Within HSE06 with spin-orbit coupling, TaSiAs [#129] is found to have a SOC-included electronic gap at the HSE06 level of 0.00 eV. Within HSE06 with spin-orbit coupling, TaAsTe [#71] is found to have a SOC-included electronic gap at the HSE06 level of 0.00 eV. Within HSE06 with spin-orbit coupling, Sb2Po2S [#166] is found to have a SOC-included electronic gap at the HSE06 level of 0.07 eV and a signed inversion gap at the HSE06 level (positive if normal, negative if inverted) of -0.78 eV. TlBiTe2 [#166] was studied in HSE06 with spin-orbit coupling, where its SOC-included electronic gap at the HSE06 level equals 0.05 eV and its signed inversion gap at the HSE06 level (positive if normal, negative if inverted) equals -0.26 eV. Within HSE06 with spin-orbit coupling, CaMg3Cd2Bi4 [#10] is found to have a SOC-included electronic gap at the HSE06 level of 0.00 eV and a signed inversion gap at the HSE06 level (positive if normal, negative if inverted) of -0.86 eV. Within HSE06 with spin-orbit coupling, NaMgHgSbTe [#156] is found to have a SOC-included electronic gap at the HSE06 level of 0.00 eV and a signed inversion gap at the HSE06 level (positive if normal, negative if inverted) of -0.09 eV. Ag2HgGeTe4 [#112] was studied in HSE06 with spin-orbit coupling, where its SOC-included electronic gap at the HSE06 level equals 0.00 eV and its signed inversion gap at the HSE06 level (positive if normal, negative if inverted) equals -0.10 eV. BaIn2BiSb [#10] was studied in HSE06 with spin-orbit coupling, where its SOC-included electronic gap at the HSE06 level equals 0.20 eV and its signed inversion gap at the HSE06 level (positive if normal, negative if inverted) equals 0.22 eV. Within HSE06 with spin-orbit coupling, spins along c, CaFeC2 [#38] (spins: c) is found to have a SOC-included electronic gap at the HSE06 level of 0.63 eV and a signed inversion gap at the HSE06 level (positive if normal, negative if inverted) of 1.28 eV. Within HSE06 with spin-orbit coupling, InSbTe [R-3m] is found to have a SOC-included electronic gap at the HSE06 level of 0.00 eV and a signed inversion gap at the HSE06 level (positive if normal, negative if inverted) of -0.39 eV. Within HSE06 with spin-orbit coupling, NaCdBi [#62] is found to have a SOC-included electronic gap at the HSE06 level of 0.00 eV and a signed inversion gap at the HSE06 level (positive if normal, negative if inverted) of -1.05 eV. Within HSE06 with spin-orbit coupling, Be4Ge5Sb6Te [#216] is found to have a SOC-included electronic gap at the HSE06 level of 0.09 eV and a signed inversion gap at the HSE06 level (positive if normal, negative if inverted) of 0.09 eV. Cd4TlBiAs4 [#10] was studied in HSE06 with spin-orbit coupling, where its SOC-included electronic gap at the HSE06 level equals 0.00 eV and its signed inversion gap at the HSE06 level (positive if normal, negative if inverted) equals -0.59 eV. BaSn2 [#164] was studied in HSE06 with spin-orbit coupling, where its SOC-included electronic gap at the HSE06 level equals 0.00 eV and its signed inversion gap at the HSE06 level (positive if normal, negative if inverted) equals -1.50 eV. Within HSE06 with spin-orbit coupling, SrSn6 [#166] is found to have a SOC-included electronic gap at the HSE06 level of 0.00 eV and a signed inversion gap at the HSE06 level (positive if normal, negative if inverted) of -0.22 eV. Pb2BiO6 [#147] was studied in HSE06 with spin-orbit coupling, where its SOC-included electronic gap at the HSE06 level equals 0.22 eV and its signed inversion gap at the HSE06 level (positive if normal, negative if inverted) equals 1.22 eV. LiZnIn3Bi4 [#215] was studied in HSE06 with spin-orbit coupling, where its SOC-included electronic gap at the HSE06 level equals 0.00 eV and its signed inversion gap at the HSE06 level (positive if normal, negative if inverted) equals -1.63 eV. Within HSE06 with spin-orbit coupling, Sb4Po4SeS [P2/m] is found to have a SOC-included electronic gap at the HSE06 level of 0.00 eV and a signed inversion gap at the HSE06 level (positive if normal, negative if inverted) of -0.83 eV. Within HSE06 with spin-orbit coupling, In2BiSb [P2/m] is found to have a SOC-included electronic gap at the HSE06 level of 0.00 eV and a signed inversion gap at the HSE06 level (positive if normal, negative if inverted) of -0.04 eV.